Simulation summary

According to r2SCAN+rVV10, SiS₃ (P2₁/m) (1.5 GPa) has a reflectance at 589 nm of 37.00 %, a refractive index at 589 nm of 2.804, an extinction coefficient at 589 nm of 1.825, a refractive index at 193 nm of 2.466 and an extinction coefficient at 193 nm of 2.086.
According to DFT-LDA, CsCl-type InPd (biaxially strained by +3.6% in the (110) plane) has a reflectance at 589 nm of 53.60 %, a refractive index at 589 nm of 1.937, an extinction coefficient at 589 nm of 2.842, a refractive index at 193 nm of 1.275 and an extinction coefficient at 193 nm of 2.141.
According to r2SCAN+rVV10, Sn2STe (P4/mmm) has a reflectance at 589 nm of 64.50 %, a refractive index at 589 nm of 4.501, an extinction coefficient at 589 nm of 4.523, a refractive index at 193 nm of 1.243 and an extinction coefficient at 193 nm of 1.519.
At the DFT (PBEsol) level, Al₂In₄Sb₃As₃ (P4̄m2) (biaxially strained by +2.4% in the (001) plane) shows a reflectance at 589 nm of 39.58 %, a refractive index at 193 nm of 0.805 and an extinction coefficient at 193 nm of 2.178.
At the r2SCAN meta-GGA level, NbCdO₃ (R3̄) shows a reflectance at 589 nm of 19.85 %, a refractive index at 589 nm of 1.900, an extinction coefficient at 589 nm of 1.036, a refractive index at 193 nm of 1.637 and an extinction coefficient at 193 nm of 1.324.
According to DFT (PBEsol), Cu2CoS3 (Pmmn) has a reflectance at 589 nm of 64.90 %, a refractive index at 589 nm of 1.284, an extinction coefficient at 589 nm of 3.068, a refractive index at 193 nm of 1.647 and an extinction coefficient at 193 nm of 1.423.
At the r2SCAN meta-GGA level, A15 Nb₃Si (Pm3̄n) shows a reflectance at 589 nm of 57.50 %, a refractive index at 589 nm of 3.758, an extinction coefficient at 589 nm of 3.568, a refractive index at 193 nm of 1.895 and an extinction coefficient at 193 nm of 2.415.
According to DFT (PBEsol), TlNi₅As (P4/mmm) has a reflectance at 589 nm of 59.50 %, a refractive index at 589 nm of 2.198, an extinction coefficient at 589 nm of 3.389, a refractive index at 193 nm of 1.771 and an extinction coefficient at 193 nm of 1.863.
At the r2SCAN meta-GGA level, Al₃NiPt₂ (Fmmm) shows a reflectance at 589 nm of 63.38 %, a refractive index at 589 nm of 2.667, an extinction coefficient at 589 nm of 3.960, a refractive index at 193 nm of 1.227 and an extinction coefficient at 193 nm of 1.914.
According to HSE06+BSE, PbBi2HfO6 (R3) has a reflectance at 589 nm of 20.73 % and a refractive index at 589 nm of 2.672.
At the DFT (PBEsol) level, RhNiTi₄ (P4/mmm) shows a reflectance at 589 nm of 64.17 %, a refractive index at 589 nm of 3.328, an extinction coefficient at 589 nm of 4.292, a refractive index at 193 nm of 0.871 and an extinction coefficient at 193 nm of 2.384.
According to MS-PBEl, Mg4GaSn5 (P4/mmm) has a reflectance at 589 nm of 75.84 %, a refractive index at 589 nm of 2.507, an extinction coefficient at 589 nm of 5.405, a refractive index at 193 nm of 0.221 and an extinction coefficient at 193 nm of 1.987.
According to DFT (PBEsol), Zn₂LaGeC (Cmcm) (biaxially strained by +1.6% in the (001) plane) has a reflectance at 589 nm of 48.69 %, a refractive index at 589 nm of 3.219, an extinction coefficient at 589 nm of 2.701, a refractive index at 193 nm of 1.198 and an extinction coefficient at 193 nm of 2.025.
According to DFT (PBEsol), GaNb₄C₂P (P6̄m2) (4.5 GPa) has a reflectance at 589 nm of 50.24 %, a refractive index at 589 nm of 3.899, an extinction coefficient at 589 nm of 2.709, a refractive index at 193 nm of 2.240 and an extinction coefficient at 193 nm of 2.465.
According to r2SCAN meta-GGA, Ni₄CoY₂Si₃ (P4̄m2) has a reflectance at 589 nm of 55.77 %, a refractive index at 589 nm of 2.571, an extinction coefficient at 589 nm of 3.240, a refractive index at 193 nm of 1.808 and an extinction coefficient at 193 nm of 1.775.
At the r2SCAN meta-GGA level, La5As4Bi (I4/mmm) (-1% uniaxial strain along [110]) shows a reflectance at 589 nm of 33.26 %, a refractive index at 589 nm of 3.168, an extinction coefficient at 589 nm of 1.270, a refractive index at 193 nm of 1.438 and an extinction coefficient at 193 nm of 2.416.
According to revTPSS, NbHfSr₂Se₆ (P4/mmm) has a reflectance at 589 nm of 40.79 %, a refractive index at 589 nm of 2.244, an extinction coefficient at 589 nm of 2.153, a refractive index at 193 nm of 1.659 and an extinction coefficient at 193 nm of 1.424.
According to DFT (PBEsol), CrLa₂MgO₆ (R3̄) (biaxially strained by +1.6% in the (0001) plane) has a reflectance at 589 nm of 19.07 %, a refractive index at 589 nm of 2.538, an extinction coefficient at 589 nm of 0.166, a refractive index at 193 nm of 2.160 and an extinction coefficient at 193 nm of 1.108.
When C (4-coordinated C) is measured, the refractive index is 2.42 (at 589 nm). According to r2SCAN+rVV10, rhombohedral graphite (C) (R-3m) has a reflectance at 589 nm of 27.32 %, a refractive index at 589 nm of 2.527, an extinction coefficient at 589 nm of 1.212, a refractive index at 193 nm of 0.837 and an extinction coefficient at 193 nm of 0.632.
At the r2SCAN meta-GGA level, Ca2ZnSn (Fm-3m) shows a reflectance at 589 nm of 57.26 %, a refractive index at 589 nm of 2.225, an extinction coefficient at 589 nm of 3.228, a refractive index at 193 nm of 0.717 and an extinction coefficient at 193 nm of 1.632.
At the r2SCAN meta-GGA level, Zn₅Cd (Cmmm) shows a reflectance at 589 nm of 93.89 %, a refractive index at 589 nm of 0.488, an extinction coefficient at 589 nm of 5.450, a refractive index at 193 nm of 0.157 and an extinction coefficient at 193 nm of 1.855.
At the HSE06+BSE level, BiAlO₃ (C2/m) (biaxially strained by +2% in the (001) plane) shows a reflectance at 589 nm of 16.96 % and a refractive index at 589 nm of 2.401.
According to rev-vdW-DF2, PdO2F5 (P1) (at 1.5 GPa) has a reflectance at 589 nm of 30.49 %, a refractive index at 193 nm of 0.198 and an extinction coefficient at 193 nm of 0.876.
At the DFT (PBEsol) level, PbGeP₂ (I4̄2d) shows a reflectance at 589 nm of 58.12 %, an extinction coefficient at 589 nm of 3.564, a refractive index at 193 nm of 0.951 and an extinction coefficient at 193 nm of 2.357.
At the SCAN level, Zr6InSi (P-6m2) shows a reflectance at 589 nm of 56.29 %, a refractive index at 589 nm of 3.224, an extinction coefficient at 589 nm of 3.415, a refractive index at 193 nm of 1.466 and an extinction coefficient at 193 nm of 2.446.
According to N12, InAu₃Sb₂ (Cmcm) (ε_[100] = +1%, uniaxial) has a reflectance at 589 nm of 78.16 %, a refractive index at 589 nm of 1.757, an extinction coefficient at 589 nm of 4.958, a refractive index at 193 nm of 0.893 and an extinction coefficient at 193 nm of 1.837.
According to r2SCAN meta-GGA, Cu4Ge2Se3S3 (Pmm2) (Pmm2 order with 56% unlike pairs) has a reflectance at 589 nm of 27.49 %, a refractive index at 589 nm of 2.822, an extinction coefficient at 589 nm of 0.979, a refractive index at 193 nm of 2.207 and an extinction coefficient at 193 nm of 1.533.
At the r2SCAN meta-GGA level, Cr₂VTiN₄ (Pmmm) (2 GPa) shows a reflectance at 589 nm of 39.96 %, a refractive index at 589 nm of 2.131, an extinction coefficient at 589 nm of 2.096, a refractive index at 193 nm of 2.196 and an extinction coefficient at 193 nm of 1.779.
At the DFT (PBEsol) level, SrRhHgGa2 (P4/mmm) (on the lattice of SrCoHgGa2) shows a reflectance at 589 nm of 43.47 %, a refractive index at 589 nm of 3.250, an extinction coefficient at 589 nm of 2.221, a refractive index at 193 nm of 1.149 and an extinction coefficient at 193 nm of 1.865.
According to DFT (PBEsol), Cu₅AuAg₂ (Amm2) has a reflectance at 589 nm of 71.10 %, a refractive index at 589 nm of 1.145, an extinction coefficient at 589 nm of 3.353 and an extinction coefficient at 193 nm of 1.474.
According to DFT (PBEsol), Sr2Ir (I4/mcm) has a reflectance at 589 nm of 43.55 %, a refractive index at 589 nm of 2.559, an extinction coefficient at 589 nm of 2.338, a refractive index at 193 nm of 1.302, an extinction coefficient at 193 nm of 1.113 and a lowest optical phonon at the zone centre (negative if imaginary) of -59.12 cm⁻¹.
Experiment gives unstrained SnTe (rock salt, Fm-3m) a refractive index of 6.5 (300 K). At the DFT (PBEsol) level, NaCl-type SnTe (ε_[111] = +0.5%, uniaxial) shows a reflectance at 589 nm of 72.75 %, a refractive index at 589 nm of 3.189, an extinction coefficient at 589 nm of 5.409, a refractive index at 193 nm of 1.478 and an extinction coefficient at 193 nm of 2.106.